At the r²SCAN level, ordered W1.5Mo0.5Si (space group Fmm2) (uniaxial ε_[100] = +2%, ε⊥ = 0) shows a calculated energy band gap of 0.0 eV.
According to BLYP, LaZnPb (space group P63mc) (remark: doubtful: it includes the strain energy of another functional's geometry) has an enthalpy of formation of -0.4 eV atom⁻¹.